compound & symmetry & method & remark & result \\
\hline
InTaCl$_8$ & P2 & PBE+D3(BJ) & doubtful & electron effective mass m* 2.19 mₑ \\
WMoN3F3 & Cm & PBEsol & - & average volume per atom 15.4 A^3/atom \\